{"compound": "Ti", "space_group": "P6₃/mmc", "system": "Hf impurity", "method": "r2SCAN", "remark": "this method missed its lab check on differences between solutes; this route is in doubt", "equilibrium activation enthalpy of vacancy-assisted diffusion, with its most stable site as the zero of energy [eV]": 2.74}
{"compound": "VC", "space_group": "Fm-3m", "system": "stretched along [100], otherwise unconstrained", "method": "r2SCAN", "remark": "past the first instability in r2SCAN", "ΔV/V_0 at 5% tensile strain [%]": 3.2, "ΔV/V_0 at 7.5% tensile strain [%]": 4.9, "ΔV/V_0 at 10% tensile strain [%]": 6.7, "ΔV/V_0 at 12.5% tensile strain [%]": 8.4, "ΔV/V_0 at 15% tensile strain [%]": 10.2, "ΔV/V_0 at 17.5% tensile strain [%]": 12.0}
{"compound": "clean Si(100)-p(2×2) (buckled dimers) + 5.1 HBr/nm²", "system": "recoil ejection of SiHBr from the surface, whole SiHBr group kicked along the outward surface normal, 2 Si–Si bonds to the surface, group's Si atom 2.12 Å below the topmost atom, 1.18 nm² cell, 0 K", "method": "r2SCAN", "remark": "this method missed its lab check on differences between elements' cohesive energies", "ΔE for removal of neutral SiHBr to infinity (all atoms frozen) [eV]": 4.27}
{"compound": "zircon-type ZrSiO₄", "system": "(Vac_O–N_O) defect complex, charge +2, spin 1/2, about Cs symmetry, nucleus: Zr with 6 O at 2.01 to 2.22 Å and 1 N at 2.28 Å, 2.28 Å from the atom with the most spin", "method": "HSE06", "quadrupole interaction constant eQV_zz/h for zirconium-91 [MHz]": -59.8, "η_Q": 0.17, "Voronoi spin population of the atom [electrons]": -0.014, "s-projected spin magnetization within the atom's PAW sphere [electrons]": -0.003, "p contribution to the site's PAW-sphere spin magnetisation [electrons]": -0.001, "N_d↑ − N_d↓ in the atom's PAW sphere [electrons]": -0.011}
{"compound": "beta-Ga₂O₃", "system": "(Ti_Ga–Li_Ga) defect complex, charge 0, spin 1/2, on the Ga site with 4 O at a mean 1.84 Å and the Ga site with 6 O at a mean 2.00 Å, about C1 symmetry, nucleus: Ti with 6 O at 1.75 to 2.21 Å, part of the defect, 4.52 Å from the atom with the most spin", "method": "HSE06", "Voronoi spin population of the atom [electrons]": 0.000}
{"compound": "amorphous oxide with a metal composition of In:Ga:Zn = 1:1:4", "system": "O atom (neighbours Zn at 1.84 Å (which has 3 O), Zn at 1.96 Å (5 O), In at 2.13 Å (5 O)), quenched, defect-free, sample ID 5, 1 eV broadening applied, energy calibrant: measured ZnO peak", "method": "r²SCAN with a full core hole", "remark": "not checked against measurements; a learned potential made the glass", "O K-edge absorption cross section at the 1st of 3 peaks [Mb]": 1.06, "σ_abs at O K-edge peak 2 of 3 [Mb]": 0.70, "O K-edge absorption cross section at the 3rd of 3 peaks [Mb]": 0.38}
{"compound": "(0001) surface of β-Si₃N₄ bearing 6.0 Si-H and 6.0 NH per nm²", "system": "one impact of a neutral 50 eV Ar atom, normal incidence, impact parameters 0.10 Å to H (0.6 Å above the surface) and 0.53 Å to N (0.2 Å below), slab at 0 K, depth measured from the topmost host atom, positive inward", "method": "r²SCAN molecular dynamics", "remark": "one trajectory, not a mean", "E_kin,slab(t = 24.1 fs) [eV]": 16.84, "E_kin,slab(t = 31.8 fs) [eV]": 19.45, "E_kin,slab(t = 97.2 fs) [eV]": 11.51, "E_kin,slab(t = 151.9 fs) [eV]": 12.11, "E_kin,slab(t = 185.1 fs) [eV]": 10.11, "E_kin,slab(t = 232.1 fs) [eV]": 8.02}
{"compound": "an S vacancy with added H near the interface of amorphous HfO2 on monolayer MoS2", "system": "1.5 Å into the monolayer MoS2 from interface 1", "method": "HSE06+D3(BJ)", "remark": "one site in one model; the passivant doesn't stay bonded at the defect; its depth differs with its charge", "integrated spin density in charge state -1 [μ_B]": 2, "closest-neighbor bond length of the H atom, to O, charge state -1 [Å]": 0.973, "IAO charge of the H atom, charge state -1 [e]": 0.35, "peak single-atom spin from Hirshfeld population analysis, on Mo, in the -1 charge state [μ_B]": 0.67}
{"compound": "hydroxyl-terminated α-Al₂O₃(0001) (15.3 μ-OH/nm²)", "system": "band of the bend of OH bonded to two Al (the higher in wavenumber of 2 such; one mode per cell) at the reacting site after the step O-H* + RuCp2 → O-Ru(C5H5)* + CpH, lateral cell size 1.4 nm²", "method": "r²SCAN+rVV10", "remark": "such values missed their lab check in r2SCAN+rVV10; the product may have lower forms; less sure, as it couples to atoms that were held", "harmonic frequency ω [cm^-1]": 802}
{"compound": "zinc-blende GaP", "space_group": "F-43m", "system": "Pt on Ga's site, charge +1, spin 1, about Cs symmetry, nucleus: P with 4 Ga at 2.35 to 2.36 Å, 5.96 Å from the atom with the most spin, mean of 2 alike", "method": "PBEsol on HSE06 geometries", "remark": "the ground state is unsure", "Voronoi spin population of the atom [electrons]": 0.037}
{"compound": "hexagonal La2O3", "space_group": "P-3m1", "system": "Ge on La's site next to a vacancy of O, charge +3, on the O site with 6 La at 2.73 Å and the O site with 4 La at 2.37 to 2.45 Å, atom: Ge with 4 O at 1.78 to 1.80 Å, part of the defect", "method": "r2SCAN", "ground-state q_Bader(Ge) [e]": 2.37}
{"compound": "baddeleyite (ZrO₂)", "system": "(Hf_Zr–Ga_Zr) defect complex, charge -1, atom: O with 1 Zr at 2.02 Å, 1 Hf at 2.04 Å and 1 Ga at 2.05 Å, 2.0 Å from the defect", "method": "HSE06 ΔSCF on r²SCAN geometries", "remark": "such values missed their lab check", "ΔE_B(O 1s) relative to the same site in the perfect lattice [eV]": -0.36, "O 1s BE shift referenced to the mean over O sites in the pristine host [eV]": -0.61}
{"compound": "α-cristobalite SiO₂(101) surface with 2.4 OSi(CH3)3 and 2.4 OH groups per nm²", "system": "C atom (in a molecule with no bond to the surface; bonded to 4 C; one of 2 alike) of intact adsorbed 2,2,6,6-tetramethyl-3,5-heptanedione (enol), adsorption density 0.61 nm⁻²", "method": "PBEsol ΔSCF on r²SCAN+rVV10 geometries", "remark": "its lab check passed, but had no case like this; one of several forms of this termination", "C 1s core ionization energy (relative to the vacuum level of the surface with no adsorbate, calibrated using one experimental peak) [eV]": 290.57}
{"compound": "amorphous In-Ga-Zn oxide (In:Ga:Zn = 4:1:1)", "system": "O atom (bonded to 4 In; 3.11 Å from the defect) at an O vacancy (charge +2; the missing O was bonded to 4 In; nearest metals In at 2.2 Å, In at 2.5 Å, In at 2.5 Å, In at 2.6 Å and In at 3.1 Å)", "method": "LAK on r²SCAN geometries", "remark": "such values missed their lab check; a learned potential made the glass", "oxygen-17 quadrupolar coupling C_Q [MHz]": 2.35}
{"compound": "amorphous gallium-zinc oxide (5:1 Ga:Zn)", "system": "O atom (bonded to 2 Ga and 1 Zn; 2.76 Å from the defect) at an O vacancy holding one H (charge +1; as H on metal; the missing O was bonded to 2 Ga and 1 Zn; nearest metals Ga at 1.7 Å, Zn at 2.0 Å, Ga at 2.5 Å, Ga at 2.8 Å and Ga at 3.2 Å)", "method": "HSE06 on r²SCAN geometries", "remark": "such values missed their lab check; a learned potential made the glass", "oxygen-17 quadrupolar coupling C_Q [MHz]": 6.91}
{"compound": "amorphous indium-zinc oxide (1:5 In:Zn)", "system": "Zn atom (neighbours O at 1.90, 1.92 and 2.12 Å; H at 1.73 Å; nearest metal In at 2.77 Å; 1.73 Å from the defect) at an O vacancy holding one H (charge -1; as H on metal; the missing O was bonded to 1 In and 3 Zn; nearest metals Zn at 1.7 Å, Zn at 1.9 Å, In at 2.1 Å, Zn at 2.6 Å and Zn at 2.9 Å)", "method": "HSE06 ΔSCF on r²SCAN geometries", "remark": "not checked against measurements; a learned potential made the glass; it may ionize in a larger cell; metals trap two of the electrons, and in HSE06 such forms are almost never as stable as charge +1; without the cell's charged background, about 0.2 eV higher per unit of positive charge", "core-electron binding energy shift ΔCEBE of Zn 2p from the Zn mean in the defect-free film [eV]": 0.03}
{"compound": "atomic tungsten adsorbed on the Si-terminated (112) surface of tetragonal WSi₂ with 12.1 preadsorbed silicon atoms per nm²", "system": "simulation cell of 1.24 nm² in the surface plane", "method": "RPBE//rev-vdW-DF2", "remark": "the same calculation in rev-vdW-DF2 missed its lab check on clean surfaces; the surface itself rearranges; the layer rearranges into a higher form than its reference, and a lower one may exist", "ΔE_form vs. W(s) [eV]": 0.15, "adsorption energy penalty vs. the clean surface (positive = weaker binding) [eV]": -1.15}
{"compound": "reaction SiH₄* → SiH₃* + H* on Si-terminated CoSi₂(111) precovered with 0.7 iPr-dad per nm²", "system": "1.49 nm² cell, iPr-dad: 1,4-diisopropyl-1,4-diazabutadiene", "method": "r²SCAN+rVV10//rev-vdW-DF2", "remark": "not checked against measurements", "reaction energy E_rxn, non-interacting separate adsorbates [eV]": -1.39}
{"compound": "InAlP2", "space_group": "P-4m2", "system": "Rh on Al's site", "method": "HSE06", "remark": "a lower state may be missing", "full width at half maximum of the emission band at 300 K for electron capture at charge 0 [eV]": 0.26}
{"compound": "C on Si's site with added F near the interface of nitrided SiO2 on the polar faces of 4H-SiC", "system": "depth 3.2 Å into 4H-SiC measured from interface 1, the (0001) Si face of 4H-SiC facing nitrided SiO₂", "method": "r2SCAN", "remark": "one site in one model; not checked against measurements", "E_bind of F (isolated-atom reference, positive = stable against loss of the atom), same charge 0 with and without the atom [eV]": 1.97, "E_bind of F (isolated-atom reference, positive = stable against loss of the atom), same charge -1 with and without the atom [eV]": 2.05, "F binding energy E_b (free-atom reference, positive if bound, E_F at 4H-SiC midgap) [eV]": 1.97, "fluorine binding energy referenced to the isolated atom in the n-type limit (Fermi energy at the CBM of 4H-SiC, positive if favorable) [eV]": 2.05}
{"compound": "F⁻-induced rupture of the Si–Si bond in the model silicon cluster SiH(SiH₃)(OH)-SiH₃ in water with NH₄⁺ present", "system": "explicit solvation by 3 extra waters, 1 molar etchant in preassociated form, associative channel, distinct from the lowest channel identified", "method": "PBE0-D3(BJ)/SMD//B3LYP-D4", "remark": "this method missed its lab check", "ΔG‡ at 25 °C (maximum rise in G from the reactants or any prior minimum) [kJ/mol]": 71.9}
{"compound": "cubic diamond (C)", "system": "(Si_C–Be_C) defect complex, q = -1, S = 1/2, approximately C_3v symmetry", "method": "HSE06", "sum of Be atomic spin populations [electrons]": 0.23, "sum of C atomic spin populations [electrons]": 0.47, "sum of Si atomic spin populations [electrons]": 0.29}
{"compound": "InGaZnO₄ (amorphous, surface OH: 6.9 nm⁻²)", "system": "band of the bend of OH bonded to Hf and In (the higher in wavenumber of 2 such; one mode per cell) at the reacting site before the step O-HfCl3* + H2O → O-HfCl2(OH)* + HCl (earlier: HfCl4 binds at O-H and loses Cl as HCl), lateral cell size 1.2 nm²", "method": "rev-vdW-DF2", "remark": "such values missed their lab check in r2SCAN+rVV10; one small patch, and a learned potential made the glass; other bonds also changed, which the equation doesn't show", "harmonic frequency ω [cm^-1]": 1188}
{"compound": "amorphous form of In₂O₃", "system": "O atom (bonded to 3 In; 3.68 Å from the defect) at interstitial H (charge -1; as a hydroxyl; nearest metals In at 2.6 Å, In at 2.7 Å, In at 2.7 Å, In at 2.9 Å and In at 3.5 Å)", "method": "r2SCAN", "remark": "not checked against measurements; a learned potential made the glass; it may ionize in a larger cell; metals trap two of the electrons, and in HSE06 such forms are almost never as stable as charge +1; includes a lasting rearrangement of the glass; without the cell's charged background, about 0.2 eV higher per unit of positive charge; with the core hole its sign may differ", "ΔE_B(O 1s, initial state) with respect to the pristine-film O average [eV]": -0.35, "O 1s BE shift (initial state only, same atom, defective minus pristine) [eV]": -0.10}